Simulation summary

Calculations on Zn2BeCdS4 in P3m1 (shear strain of +4.5% between the [1-100] and [0001] directions) with r2SCAN yield a static dielectric constant κ of 9. Calculations on V4MoAl in P4/mmm with r2SCAN yield an atomic volume of 14 A^3/atom. Calculations on CsKGa2S4 in I422 with PBEsol yield an atomic volume of 25 A^3/atom. With PET-OMat-S+D3(BJ) (machine-learned potential), we obtain for Mg5HgS3Se3 in P3m1 a lowest zone-center optical phonon frequency (negative if imaginary) of 21.48 cm-1. With PET-OMAD-S (machine-learned potential), we obtain for In4AlPAs4 in Imm2 (+3% uniaxial strain along [100], other dimensions held) (remark: without LO-TO splitting) a highest Γ-point phonon frequency of 332 cm-1. Calculations on PbTe in P63/mmc with DD-RSH-CAM yield a theoretical direct band gap of 1.570 eV. In experiments on PbTe (rocksalt, Fm-3m), the smallest direct gap is 0.32 eV (300 K). Calculations on PbNi2O4 in Fd-3m with LDA (remark: doubtful: it includes the strain energy of another functional's geometry) yield a heat of formation of -1.0 eV atom⁻¹. With LDA, we obtain for AlSb in P63/mmc (under biaxial strain of +2% in the (0001) plane, other dimensions fixed) a DOS within ~0.2 eV of EF of 0.405 states/eV per atom, an average vF of 7.811 10⁵ m/s and a direction-averaged in-plane stress σip (positive for tension) of 2.620 GPa. With r2SCAN, we obtain for TaNb2TiC4 in P3m1 (remark: doubtful) a DOS within ~0.2 eV of EF of 0.444 states/eV per atom. With PBEsol, we obtain for AuAg5Hf6 in Cmm2 a lowest zone-center optical phonon frequency (negative if imaginary) of 48.52 cm-1. With PET-OMat-S (machine-learned potential), we obtain for AgCuBa2 in R3m a Voigt–Reuss–Hill shear modulus of 6.75 GPa, a Hill Young's modulus EH of 16.50 GPa, a c11 of 38.86 GPa, a c12 of 15.33 GPa, a c13 of 2.04 GPa and a c33 of 6.89 GPa. Calculations on Sn2GeSi in Fmm2 (-1.5% biaxial strain in the (100) plane) with r2SCAN yield a DOS within ~0.2 eV of EF of 0.077 states/eV per atom, a ΔE vs. the undeformed cell of 4.440 meV/atom and a direction-averaged in-plane stress σip (positive for tension) of -1.549 GPa. Calculations on HgCdSeTe in Pmm2 with r2SCAN yield an atomic volume of 32 A^3/atom. With mBEEF, we obtain for PbLi2F6 in P-31m a conduction-band effective mass of 0.96 m_0. Calculations on GaAlLi2Se4 in I-4 with r2SCAN yield a conduction-band effective mass of 0.31 m_0. Calculations on 1T-PdTe2 with r2SCAN+D3(BJ) yield a mass per unit volume of 8.238 g/cm³, an avg. NN distance rNN of 2.710 Å, a lattice parameter a of 4.048 Å, a c lattice constant of 5.137 Å and a mean distance d_avg of the 3 nearest atoms from the Te site of 2.710 Å. Experiment gives it a density of 8.29 g/cm³ (CdI2 type, polycrystal) and a = 4.035, c = 5.129 Å (Cd(OH)2 (C6) type, single crystal, X-ray diffraction). With r2SCAN, we obtain for ZnCdMgO3 in P3m1 (pressurized to 15 GPa) a change in cell volume of -9.527 %. Calculations on VP in I41md (constrained to the WP lattice) with WC yield a DOS within ~0.2 eV of EF of 0.353 states/eV per atom and an average vF of 2.149 10⁵ m/s. Calculations on Zr3HfO8 in C222 with HSE06+BSE yield an electron–hole binding energy of the lowest direct excitonic state of 0.570 eV and a refractive index at 589 nm including excitonic effects of 2.056. Calculations on Ga4PAs2Sb in Pmm2 with PBEsol (remark: doubtful: the gap is so narrow that the bands may be inverted) yield a hole effective mass (harmonic mean over directions) of 0.056 m_0. With r2SCAN+D3(BJ), we obtain for CuAu-ordered AlCuSe2 in P-4m2 (-0.8% strain applied along the [110] axis) a ΔE vs. the undeformed cell of 0.161 meV/atom and a uniaxial normal stress (compression negative) of -0.308 GPa. With HSE06, we obtain for PtMo2S3Se3 in P3m1 a theoretical Eg of 0.0 eV. With MS2, we obtain for TaMo2AlB8 in P6/mmm a DOS within ~0.4 eV of EF of 0.301 states/eV per atom. Calculations on AgCs5Cl4 in I4/mmm (-0.8% strain applied along the [001] axis) with PBEsol+D3(BJ) yield a ΔE vs. the undeformed cell of 0.373 meV/atom and a uniaxial normal stress (compression negative) of -0.323 GPa.